Computed values

With HSE06@PBE, we obtain for Rb3AuGe4 in Pmmn, orthorhombic a calculated E_gap of 1.27 eV.
With PBE, we obtain for a (100)-oriented AlVO4 surface in I-4m2, tetragonal (7.4 Å film) a calculated E_gap of 1.32 eV.
Calculations on YCo2B2 in Fmmm with r²SCAN yield a calculated E_gap of 0.00 eV.
Calculations on a (11-20)-oriented InTiAs2 surface in P3m1, trigonal (6.3 Å film) with PBEsol (remark: doubtful: the gap is so narrow that the bands may be crossed or inverted) yield a calculated E_gap of 0.08 eV.